Simulation summary

Crystal  Symmetry  Case  Theory  Remark  Result
CCHCHC(C)CHC* → CCHCHCCHC* + C* on Ru(0001)  -  -  RPBE//rev-vdW-DF2  not checked against measurements  reaction energy E_rxn, non-interacting separate adsorbates -0.19 eV
Nb3Sb  Pm-3n  r2SCAN structure  LAK + Boltzmann transport with a constant mean free path  not checked against measurements  Δρ⊥/ρ0 (orbital, averaged over three axes, Bλ = 100 T·nm) 6.0 %; Δρ⊥/ρ0 (orbital, averaged over three axes, Bλ = 1000 T·nm) 110 %; three-axis-averaged longitudinal orbital magnetoresistance at Bλ = 100 T·nm 1.9 %; three-axis-averaged longitudinal orbital magnetoresistance at Bλ = 1000 T·nm 22 %
anatase TiO2 supercell of 8 formula units with 1 Sc and 1 Ta substituting for Ti  -  lowest arrangement found, stress-free, space group P-42m  r2SCAN+rVV10  not checked against measurements  theoretical band gap Eg 2.51 eV
gas-phase reaction AlMe2(OMe) → AlMe(OMe) + Me  -  -  a collision-limit estimate on ωB97M-V//PBE0-D3(BJ)  not checked against measurements  log₁₀ of the upper-bound high-pressure-limit rate coefficient in s⁻¹ at 200 °C -21.4; log₁₀ of the upper-bound high-pressure-limit rate coefficient in s⁻¹ at 300 °C -14.6; log₁₀ of the upper-bound high-pressure-limit rate coefficient in s⁻¹ at 400 °C -9.8
the gas-phase ion-pair formation e⁻ + guan → CH3CHNC(N(CH3)2)NCH(CH3)2⁺ + CH3⁻ + e⁻  -  parent molecule: the neutral radical of the N,N'-diisopropyl-2-dimethylamidoguanidinato ligand  B2GP-PLYP-D3(BJ)//ωB97X-D3(BJ)  not checked against measurements  0 K thermochemical threshold energy 8.06 eV
gas-phase dissociation SiCl3(NHtBu)⁺ → SiCl3⁺ + NHtBu  -  -  ωB97M-V//ωB97X-D3(BJ)  not checked against measurements  0 K dissociation energy 3.43 eV
Al2Y  Fd-3m  Y on Al's site  LAK + defect scattering theory  not checked against measurements  specific residual resistivity (dilute limit) 52.3 μΩ cm per at.%
gaseous GaMe2(CH2tBu)  -  name: dimethyl(neopentyl)gallium  ωB97M-V without VV10//ωB97X-D3(BJ)  -  electric dipole moment 0.13 D
ligand dissociation (Al(N(CH3)2)3Cl* → Al(N(CH3)2)2Cl* + N(CH3)2*) on the Al/Rh termination of RhAl(110)  -  -  harmonic transition-state theory on RPBE//rev-vdW-DF2  the barrier may be too low, as DFT didn't follow the whole path  200 °C forward rate constant, log10(k/s⁻¹) 4.5; 300 °C forward rate constant, log10(k/s⁻¹) 5.9; 400 °C forward rate constant, log10(k/s⁻¹) 6.9; log10 of the reverse rate constant in s⁻¹ at 300 °C, per site at unit coverages -2.1
wurtzite GaN with Zn on 8.33% of the cation sites and Hf on 8.33% of the cation sites  -  (0001) film at 0% biaxial strain, one quasi-random Ga40Zn4Hf4N48 cell  r2SCAN  not checked against measurements  thickness-mode electromechanical coupling coefficient kt² 3.2 %
a-InGaZnO4 at a low density of 5.24 g/cm³  -  O atom (neighbours Ga at 1.86 Å (which has 4 O), Ga at 1.91 Å (4 O), In at 2.30 Å (5 O); 3.17 Å from the defect) at an O vacancy (charge +1; the missing O was bonded to 1 In and 2 Zn; nearest metals Zn at 2.1 Å, Zn at 2.2 Å, In at 2.2 Å, Zn at 3.5 Å and In at 5.0 Å)  LAK on r2SCAN geometries  a learned potential made the glass; this form is never the stable one in HSE06  integrated s spin density within the atom's PAW sphere 0.006 electrons; p-projected spin density integrated over the atomic PAW sphere 0.035 electrons
isolated system of one neutral oxygen atom and one neutral magnesium atom  -  lowest electronic state found, positive if the Mg end is positive  scalar-relativistic r2SCAN  -  dipole at 0.7 Å internuclear separation -2.90 D; dipole at 0.8 Å internuclear separation -2.77 D; dipole at 0.9 Å internuclear separation -1.90 D; dipole at 1 Å internuclear separation 0.53 D; dipole at 1.1 Å internuclear separation 1.73 D; dipole at 1.2 Å internuclear separation 2.90 D
sapphire (Al2O3)  -  C on the O site (C(O)), charge -1, 1 unpaired electron, no free-carrier scattering, 1e20 defects/cm³  PBEsol (partly with r2SCAN force constants) + T-matrix and Boltzmann transport  the same calculation in r2SCAN missed its lab check on dopants that give free carriers; the defect's scattering is probably a little low; leaves out scattering by the defect's spin or reorientation  average phonon-defect scattering rate at 2 THz due to force-constant changes only 0.13 ns⁻¹; average phonon-defect scattering rate at 3 THz due to force-constant changes only 0.68 ns⁻¹; average phonon-defect scattering rate at 4 THz due to force-constant changes only 2.3 ns⁻¹; average phonon-defect scattering rate at 6 THz due to force-constant changes only 29 ns⁻¹; average phonon-defect scattering rate at 8 THz due to force-constant changes only 73 ns⁻¹; average phonon-defect scattering rate at 12 THz due to force-constant changes only 96 ns⁻¹
β-N4Si3  -  Mg–O defect pair (Mg(Si)–O(N)), in its lowest form at each charge  DD-r2SCAN  its two charges lie on unlike sites or axes; not checked against measurements  acceptor ionization energy (0/-) 1.11 eV; pressure derivative of the (0/-1) level position above the valence-band maximum -3 meV/GPa; ∂(E_CBM − ε(0/-1))/∂P 17 meV/GPa
Mo(110), with half a layer of O in threefold hollows (2×1)  -  one impact of a neutral 25 eV Ar atom, incident along the normal, on a line that passes 0.72 Å from O 1.1 Å above the top and 0.97 Å from Mo 0.1 Å below the top, slab at 0 K, depths below the host's highest atom, negative above it  r2SCAN molecular dynamics  one trajectory, not a mean  ΔE_pot(t = 46.3 fs) 6.37 eV; ΔE_pot(t = 60.9 fs) 11.98 eV; ΔE_pot(t = 74.8 fs) 12.35 eV; ΔE_pot(t = 88.6 fs) 12.46 eV; ΔE_pot(t = 102.4 fs) 13.48 eV; ΔE_pot(t = 143.5 fs) 11.39 eV
gaseous HfFCl  -  name: chlorofluorohafnium  ωB97M-V//ωB97X-D3(BJ)  not checked against measurements  vertical ionization potential 8.08 eV; adiabatic IP 7.66 eV; VEA 0.94 eV; adiabatic electron affinity 1.11 eV
IrSi  Pnma  randomly placed interstitial O atoms, 6.0 per 100 lattice sites  PBEsol  part may come from the host's own distortion  root-mean-square displacement of atoms from their ideal lattice positions 0.22 Å; largest principal strain against the perfect crystal at equal volume (in any cell, uncertain by up to 2 points) 2.2 %; mean number of silicon neighbours around an interstitial 1.5; mean number of iridium neighbours around an interstitial 3
SiH on Si-terminated CoSi2(111)  -  -  rev-vdW-DF2  this method missed its lab check  formation energy relative to SiH4(g) and H2(g) -0.69 eV
In-Ga-Zn oxide (amorphous, 1:1:2 metal atomic ratio)  -  Zn atom (bonded to 4 O; 2.87 Å from the defect) at interstitial H (charge -1; as H on metal; nearest metals Zn at 1.7 Å, Zn at 1.8 Å, Ga at 2.2 Å, Zn at 2.9 Å and Zn at 3.1 Å)  r2SCAN  such values missed their lab check; a learned potential made the glass; usually not the lowest form at this charge; includes a lasting rearrangement of the glass; the sign means little, as η is near 1  ⁶⁷Zn NQCC (C_Q) -21.8 MHz; η (EFG) 0.99
polar orthorhombic (Pca21) HfO2 with Sc on 6.25% of the cation sites and Nb on 6.25% of the cation sites  -  stress-free, one quasi-random Hf28Sc2Nb2O64 cell, lowest unconstrained path found for polarization reversal in 32 formula units  HSE06 on r2SCAN+rVV10 geometries  -  theoretical band gap Eg (at the transition state) 4.72 eV
Cr_W with an adjacent S vacancy in freestanding single-layer 2H-WS2  -  -  dielectric-dependent range-separated hybrid r2SCAN  such values missed their lab check  donor level (+/0) above Ev 0.30 eV; donor ionization energy (+/0) 2.63 eV; (+1/0) charge transition level relative to the vacuum level -6.13 eV; acceptor ionization energy (0/-) 1.43 eV; acceptor level (0/-) below Ec 1.50 eV; (0/-1) charge transition level relative to the vacuum level -5.00 eV
Si2H6 adsorbed on bare β-Ga2O3(010)  -  coverage 0.73 per nm², intact  r2SCAN+rVV10  the surface is metastable, as it has a lower form; at best metastable, as a reacted form is lower in r2SCAN+rVV10; some Bader basins are ill defined  adsorbate net charge from Bader analysis 0.15 e
clean (111) surface of copper  -  reaction [C2H3O2]* + Hf(NMe2)4 → NMe2* + [C2H3O2]Hf(NMe2)3* (Hf(NMe2)4 = tetrakis(dimethylamido)hafnium) at a full inhibitor layer of acetic acid (bound by AcOH → C2H3O2* + ½ H2; 6.7 per nm²), 1.48 nm² cell  r2SCAN+rVV10  not checked against measurements; a lower path may exist; from a constrained structure, not a true saddle  energy of the transition state with respect to the separated reactants 2.17 eV; reaction barrier from the adsorbed state 2.75 eV
gaseous Zr(NCO)(OMe)3  -  name: (isocyanato)trimethoxozirconium  ωB97M-V without VV10//ωB97X-D3(BJ)  not checked against measurements  mean static electronic polarisability 17.6 Å^3